Ga replacing Hf near the interface of an amorphous HfO₂ layer on amorphous In₃GaZn₂O₈, 5.8 Å from interface 2 in a-HfO₂, coordinated by 6 O; DFT (r2SCAN) (remark: one site in one model; involves a charge at which the stack's own anions bond to each other; the same calculation in HSE06 missed its lab check); Fermi level above the amorphous In₃GaZn₂O₈ VBM at which charge states +1 and -1 have equal formation energy 0.43 eV
N on O's site with added H near the interface of amorphous Al2O3 on amorphous In3GaZn2O8, 0.1 Å into the amorphous In3GaZn2O8 from interface 1; DFT (r2SCAN) (remark: one site in one model; one charge is only metastable; the glass itself may hold the carrier; the passivant doesn't stay bonded at the defect; includes a wider rearrangement of the stack; an unsure charge correction; its depth differs with its charge; the same calculation in HSE06 missed its lab check); Fermi level above the amorphous In₃GaZn₂O₈ VBM at which charge states +6 and +5 have equal formation energy -0.10 eV